Computed values

the aqueous conversion of [Ge(C2H3O2)(OH)3(H2O)] (trigonal bipyramidal, singlet, ligand bound by 1 carboxyl O) to [Ge(C2H3O2)(OH)3] (tetrahedral, singlet, ligand bound by 1 carboxyl O), balanced by liquid water; ligand, in any protonation state: acetate
functional: PBE0-D3(BJ)/SMD//B3LYP-D4 with no outer waters
remark: not checked against measurements
change in standard Gibbs free energy at 25 °C: -17.8 kJ/mol

aqueous conversion of [Zn(C2H3N)(H2O)5]²⁺ (octahedral, singlet, ligand bound by 1 N) to [Zn(C2H3N)(H2O)4]²⁺ (trigonal bipyramidal, singlet, ligand bound by 1 N), balanced by liquid water; ligand, in any protonation state: acetonitrile
functional: ωB97M-V/SMD//B3LYP-D4 with no outer waters
remark: not checked against measurements
change in standard Gibbs free energy at 25 °C: 14.8 kJ/mol

the aqueous conversion of [GeCl2(OH)2(H2O)] (trigonal bipyramidal, singlet) to [GeCl2(OH)2] (tetrahedral, singlet), balanced by liquid water
functional: ωB97M-V/SMD//B3LYP-D4 with no outer waters
remark: not checked against measurements
change in standard Gibbs free energy at 25 °C: -18.0 kJ/mol

the aqueous conversion of [Cd(NO3)(H2O)5]⁺ (distorted pentagonal bipyramidal, singlet, ligand bound by 2 O) to [Cd(NO3)(H2O)4]⁺ (octahedral, singlet, ligand bound by 2 O), balanced by liquid water; ligand, in any protonation state: nitrate
functional: r2SCAN-D4/SMD//B3LYP-D4 with no outer waters
remark: not checked against measurements
change in standard Gibbs free energy at 25 °C: 11.2 kJ/mol

aqueous conversion of [Al(NO3)(OH)(H2O)4]⁺ (octahedral, singlet, ligand bound by 1 O) to [Al(NO3)(OH)(H2O)3]⁺ (octahedral, singlet, ligand bound by 2 O), balanced by liquid water; ligand, in any protonation state: nitrate
functional: ωB97M-V/SMD//B3LYP-D4 with no outer waters
remark: not checked against measurements
change in standard Gibbs free energy at 25 °C: 8.2 kJ/mol

aqueous conversion of [WO3(OH)]⁻ (tetrahedral, singlet) to [WO2(OH)3]⁻ (trigonal bipyramidal, singlet), balanced with H2O(l)
functional: r2SCAN-D4/SMD//B3LYP-D4 with no outer waters
remark: not checked against measurements
change in standard Gibbs free energy at 25 °C: 16.5 kJ/mol

aqueous conversion of [Ga(C6H6O7)(H2O)4]⁺ (octahedral, singlet, ligand bound by 1 alcohol O and 1 carboxyl O, protonated at carboxyl O ×2) to [Ga(C6H7O7)(OH)(H2O)3]⁺ (octahedral, singlet, ligand bound by 1 alcohol OH and 1 carboxyl O, protonated at carboxyl O ×2 and coordinated alcohol O), balanced by liquid water; ligand, in any protonation state: citrate
functional: LC-ωPBE-D3(BJ)/SMD//B3LYP-D4 with no outer waters
remark: not checked against measurements
change in standard Gibbs free energy at 25 °C: 14.2 kJ/mol

the aqueous conversion of [RuO3(OH)(H2O)]⁻ (trigonal bipyramidal, triplet) to [RuO2(OH)3]⁻ (trigonal bipyramidal, singlet), balanced by liquid water
functional: LC-ωPBE-D3(BJ)/SMD//B3LYP-D4 with no outer waters
remark: not checked against measurements
change in standard Gibbs free energy at 25 °C: 17.9 kJ/mol

aqueous conversion of [Ge(OH)2(H2O)] (trigonal pyramidal, singlet) to [Ge(OH)2(H2O)2] (seesaw, singlet), balanced with H2O(l)
functional: ωB97M-V/SMD//B3LYP-D4 with no outer waters
remark: not checked against measurements
change in standard Gibbs free energy at 25 °C: 15.8 kJ/mol

the aqueous conversion of [Sc(C2O4)(H2O)5]⁺ (capped trigonal prismatic, singlet, ligand bound by 2 carboxyl O) to [Sc(C2O4)(H2O)6]⁺ (square antiprismatic, singlet, ligand bound by 2 carboxyl O), balanced by liquid water; ligand, in any protonation state: oxalate
functional: ωB97M-V/SMD//B3LYP-D4 with 12 explicit outer waters and a learned potential's vibrations
remark: not checked against measurements; unsure by about 10 kJ/mol
change in standard Gibbs free energy at 25 °C: 19.0 kJ/mol

aqueous conversion of [Zn(C2H3O2)(H2O)5]⁺ (octahedral, singlet, ligand bound by 1 carboxyl O) to [Zn(C2H3O2)(H2O)3]⁺ (trigonal bipyramidal, singlet, ligand bound by 2 carboxyl O), balanced by liquid water; ligand, in any protonation state: acetate
functional: PBE0-D3(BJ)/SMD//B3LYP-D4 with no outer waters
remark: not checked against measurements
change in standard Gibbs free energy at 25 °C: 6.3 kJ/mol

aqueous conversion of [Zr(C2H3O2)(OH)3(H2O)2] (distorted octahedral, singlet, ligand bound by 1 carboxyl O) to [Zr(C2H3O2)(OH)3(H2O)] (octahedral, singlet, ligand bound by 2 carboxyl O), balanced by liquid water; ligand, in any protonation state: acetate
functional: PBE0-D3(BJ)/SMD//B3LYP-D4 with no outer waters
remark: not checked against measurements
change in standard Gibbs free energy at 25 °C: 4.0 kJ/mol

aqueous conversion of [AsO2(HO2)(OH)]⁻ (tetrahedral, singlet, ligand bound by 1 O, protonated at O) to [AsO(HO2)(OH)3]⁻ (trigonal bipyramidal, singlet, ligand bound by 1 O, protonated at O), balanced by liquid water; ligand, in any protonation state: peroxide
functional: PBE0-D3(BJ)/SMD//B3LYP-D4 with no outer waters
remark: not checked against measurements
change in standard Gibbs free energy at 25 °C: 28.6 kJ/mol

aqueous conversion of [In(H3SiO4)2(H2O)4]⁺ (octahedral, singlet, ligand bound by 2 O, protonated at O ×6) to [In(H3SiO4)2(H2O)5]⁺ (pentagonal bipyramidal, singlet, ligand bound by 2 O, protonated at O ×6), balanced by liquid water; ligand, in any protonation state: silicate
functional: r2SCAN-D4/SMD//B3LYP-D4 with no outer waters
remark: not checked against measurements
change in standard Gibbs free energy at 25 °C: 19.5 kJ/mol

aqueous conversion of [Fe(C2H6O7P2)(H2O)4] (octahedral, quintet, ligand bound by 2 phosphoryl O, protonated at alcohol O and phosphoryl O ×2) to [Fe(C2H6O7P2)(H2O)3] (octahedral, quintet, ligand bound by 1 alcohol OH and 2 phosphoryl O, protonated at coordinated alcohol O and phosphoryl O ×2), balanced by liquid water; ligand, in any protonation state: 1-hydroxyethane-1,1-diphosphonate
functional: ωB97M-V/SMD//B3LYP-D4 with no outer waters
remark: not checked against measurements
change in standard Gibbs free energy at 25 °C: 4.9 kJ/mol

aqueous conversion of [Co(SO4)(OH)(H2O)4]⁻ (octahedral, quartet, ligand bound by 1 sulfuryl O) to [Co(SO4)(OH)(H2O)2]⁻ (tetrahedral, quartet, ligand bound by 1 sulfuryl O), balanced by liquid water; ligand, in any protonation state: sulfate
functional: ωB97M-V/SMD//B3LYP-D4 with no outer waters
remark: not checked against measurements
change in standard Gibbs free energy at 25 °C: 6.7 kJ/mol

aqueous conversion of [WO3(H2SiO4)]²⁻ (distorted trigonal bipyramidal, singlet, ligand bound by 2 O, protonated at O ×2) to [WO3(H3SiO4)(OH)]²⁻ (trigonal bipyramidal, singlet, ligand bound by 1 O, protonated at O ×3), balanced by liquid water; ligand, in any protonation state: silicate
functional: r2SCAN-D4/SMD//B3LYP-D4 with no outer waters
remark: not checked against measurements
change in standard Gibbs free energy at 25 °C: 1.2 kJ/mol

aqueous conversion of [TiO(C2F3O2)(OH)(H2O)3] (distorted octahedral, singlet, ligand bound by 1 carboxyl O) to [Ti(C2F3O2)(OH)3(H2O)2] (octahedral, singlet, ligand bound by 1 carboxyl O), balanced by liquid water; ligand, in any protonation state: trifluoroacetate
functional: ωB97M-V/SMD//B3LYP-D4 with no outer waters
remark: not checked against measurements
change in standard Gibbs free energy at 25 °C: -10.6 kJ/mol

aqueous conversion of [AlF2(OH)(H2O)3] (octahedral, singlet) to [AlF2(OH)(H2O)] (tetrahedral, singlet), balanced with H2O(l)
functional: ωB97M-V/SMD//B3LYP-D4 with no outer waters
remark: not checked against measurements
change in standard Gibbs free energy at 25 °C: -6.4 kJ/mol

aqueous conversion of [Cu(C6H5N3)(H2O)2]⁺ (distorted T-shaped, singlet, ligand bound by 1 ring N, protonated at ring N) to [Cu(C6H5N3)(H2O)3]⁺ (tetrahedral, singlet, ligand bound by 1 ring N, protonated at ring N), balanced by liquid water; ligand, in any protonation state: benzotriazole
functional: PBE0-D3(BJ)/SMD//B3LYP-D4 with no outer waters
remark: not checked against measurements
change in standard Gibbs free energy at 25 °C: 9.3 kJ/mol

aqueous conversion of [Cu(C4H13N3)(H2O)]⁺ (roughly tetrahedral, singlet, ligand bound by 3 amine N) to [Cu(C4H13N3)(H2O)2]⁺ (seesaw, singlet, ligand bound by 2 amine N), balanced by liquid water; ligand, in any protonation state: diethylenetriamine
functional: LC-ωPBE-D3(BJ)/SMD//B3LYP-D4 with no outer waters
remark: not checked against measurements
change in standard Gibbs free energy at 25 °C: 23.0 kJ/mol

aqueous conversion of [Zr(HPO4)(OH)2(H2O)3] (pentagonal bipyramidal, singlet, ligand bound by 2 phosphoryl O, protonated at phosphoryl O) to [Zr(H2PO4)(OH)3(H2O)2] (octahedral, singlet, ligand bound by 1 phosphoryl O, protonated at phosphoryl O ×2), balanced by liquid water; ligand, in any protonation state: phosphate
functional: ωB97M-V/SMD//B3LYP-D4 with no outer waters
remark: not checked against measurements
change in standard Gibbs free energy at 25 °C: 0.2 kJ/mol

aqueous conversion of [Ga(C3H5NO2S)(H2O)3]⁺ (octahedral, singlet, ligand bound by 1 amine N, 1 carboxyl O and 1 thiol S) to [Ga(C3H6NO2S)(OH)(H2O)2]⁺ (trigonal bipyramidal, singlet, ligand bound by 1 carboxyl O and 1 thiol S, protonated at amine N), balanced by liquid water; ligand, in any protonation state: L-cysteinate
functional: r2SCAN-D4/SMD//B3LYP-D4 with no outer waters
remark: not checked against measurements
change in standard Gibbs free energy at 25 °C: 7.2 kJ/mol

the aqueous conversion of [Zn(CH3S)(H2O)4]⁺ (distorted trigonal bipyramidal, singlet, ligand bound by 1 thiol S) to [Zn(CH3S)(H2O)3]⁺ (tetrahedral, singlet, ligand bound by 1 thiol S), balanced by liquid water; ligand, in any protonation state: methanethiolate
functional: ωB97M-V/SMD//B3LYP-D4 with no outer waters
remark: not checked against measurements
change in standard Gibbs free energy at 25 °C: -4.3 kJ/mol

the aqueous conversion of [YCl2(OH)(H2O)4] (pentagonal bipyramidal, singlet) to [YCl2(OH)(H2O)5] (dodecahedral, singlet), balanced by liquid water
functional: ωB97M-V/SMD//B3LYP-D4 with no outer waters
remark: not checked against measurements
change in standard Gibbs free energy at 25 °C: 4.3 kJ/mol

aqueous conversion of [Hf(C2O4)(OH)3(H2O)]⁻ (distorted octahedral, singlet, ligand bound by 2 carboxyl O) to [Hf(C2O4)(OH)3(H2O)2]⁻ (pentagonal bipyramidal, singlet, ligand bound by 2 carboxyl O), balanced by liquid water; ligand, in any protonation state: oxalate
functional: PBE0-D3(BJ)/SMD//B3LYP-D4 with no outer waters
remark: not checked against measurements
change in standard Gibbs free energy at 25 °C: 29.4 kJ/mol

aqueous conversion of [Fe(NH2OH)(H2O)5]³⁺ (octahedral, sextet, ligand bound by 1 O on N, protonated at amine N) to [Fe(NH2OH)(H2O)6]³⁺ (capped octahedral, sextet, ligand bound by 1 O on N, protonated at amine N), balanced by liquid water; ligand, in any protonation state: hydroxylamine
functional: LC-ωPBE-D3(BJ)/SMD//B3LYP-D4 with no outer waters
remark: not checked against measurements
change in standard Gibbs free energy at 25 °C: 51.4 kJ/mol

aqueous conversion of [Ta(HPO4)(OH)3(H2O)2] (distorted octahedral, singlet, ligand bound by 1 phosphoryl O, protonated at phosphoryl O) to [Ta(HPO4)(OH)3(H2O)] (octahedral, singlet, ligand bound by 2 phosphoryl O, protonated at phosphoryl O), balanced by liquid water; ligand, in any protonation state: phosphate
functional: LC-ωPBE-D3(BJ)/SMD//B3LYP-D4 with no outer waters
remark: not checked against measurements
change in standard Gibbs free energy at 25 °C: -7.3 kJ/mol

the aqueous conversion of [Cu(C2H3O3)(H2O)4]⁺ (octahedral, doublet, ligand bound by 1 alcohol OH and 1 carboxyl O, protonated at coordinated alcohol O) to [Cu(C2H3O3)(H2O)5]⁺ (octahedral, doublet, ligand bound by 1 carboxyl O, protonated at alcohol O), balanced by liquid water; ligand, in any protonation state: glycolate
functional: LC-ωPBE-D3(BJ)/SMD//B3LYP-D4 with no outer waters
remark: not checked against measurements
change in standard Gibbs free energy at 25 °C: 6.9 kJ/mol

aqueous conversion of [Ce(H2PO4)(H2O)8]³⁺ (tricapped trigonal prismatic, singlet, ligand bound by 1 phosphoryl O, protonated at phosphoryl O ×2) to [Ce(H3PO4)(OH)(H2O)6]³⁺ (square antiprismatic, singlet, ligand bound by 1 phosphoryl O, protonated at phosphoryl O ×3), balanced by liquid water; ligand, in any protonation state: phosphate
functional: LC-ωPBE-D3(BJ)/SMD//B3LYP-D4 with no outer waters
remark: not checked against measurements
change in standard Gibbs free energy at 25 °C: -18.5 kJ/mol

aqueous conversion of [In(C2H7NO)2(H2O)2]³⁺ (distorted octahedral, singlet, ligand bound by 2 alcohol OH and 2 amine N, protonated at coordinated alcohol O ×2) to [In(C2H7NO)2(H2O)3]³⁺ (octahedral, singlet, ligand bound by 1 alcohol OH and 2 amine N, protonated at alcohol O and coordinated alcohol O), balanced by liquid water; ligand, in any protonation state: ethanolamine
functional: LC-ωPBE-D3(BJ)/SMD//B3LYP-D4 with no outer waters
remark: not checked against measurements
change in standard Gibbs free energy at 25 °C: 15.2 kJ/mol

aqueous conversion of [Co(C2H3O2)(H2O)5]²⁺ (octahedral, singlet, ligand bound by 1 carboxyl O) to [Co(C2H4O2)(OH)(H2O)4]²⁺ (octahedral, quintet, ligand bound by 1 carboxyl O, protonated at carboxyl O), balanced by liquid water; ligand, in any protonation state: acetate
functional: LC-ωPBE-D3(BJ)/SMD//B3LYP-D4 with no outer waters
remark: not checked against measurements
change in standard Gibbs free energy at 25 °C: 35.7 kJ/mol